{"formula": "4H-carborundum", "case": "interstitial fluorine atom next to boron at the carbon position, lowest-energy configuration for each charge state", "xc": "HSE", "remark": "not checked against measurements", "relaxation volume (charge state +1, electron reservoir at the VBM) [Å³]": 13.5, "relaxation volume for q = +1, EF at the CBM [Å³]": 13.9, "dΔE_f/dε for (001) in-plane biaxial strain (positive in tension), q = +1, εF = 0 at the VBM [meV/%]": -232, "strain derivative of the defect formation energy for uniaxial stress along [100] (tensile strain positive), charge state +1, EF at the VBM, minimum over defect orientations [meV/%]": -127, "formation energy change per unit tensile strain under [100] uniaxial stress, highest value over orientations, q = +1, EF at the valence band maximum [meV/%]": -74}
{"formula": "zinc-blende Si0.5Ge0.5", "case": "hafnium at the silicon position, ordered phase of the alloy, minimum-energy defect configuration at each q", "xc": "r²SCAN", "remark": "not checked against measurements", "V_rel (q = 0) [Å³]": 15.1, "biaxial strain coefficient of the formation energy, (001) plane, tensile strain positive, charge state q = 0 [meV/%]": -103, "dE_f/dε (uniaxial stress ∥ [110], tensile ε > 0, q = 0) [meV/%]": -50}
{"formula": "gallium mononitride (GaN)", "case": "vacancy on the gallium sublattice, lowest-energy configuration for each charge state", "xc": "r²SCAN", "remark": "not checked against measurements", "relaxation volume (charge state -1, electron reservoir at the VBM) [Å³]": 2.3, "relaxation volume for q = -1, EF at the CBM [Å³]": -3.5, "dΔE_f/dε for (001) in-plane biaxial strain (positive in tension), q = -1, εF = 0 at the VBM [meV/%]": 9, "strain derivative of the defect formation energy for uniaxial stress along [100] (tensile strain positive), charge state -1, EF at the VBM, minimum over defect orientations [meV/%]": 3, "formation energy change per unit tensile strain under [100] uniaxial stress, highest value over orientations, q = -1, EF at the valence band maximum [meV/%]": 3}
{"formula": "orthorhombic Ni5Al3", "sg": "Cmmm", "case": "aluminum antisite on the nickel site paired with nickel interstitial, lowest-lying variant of this type identified, unit cell with a shorter than b", "xc": "r²SCAN", "relaxation volume in a 128-site supercell [Å³]": 22.8}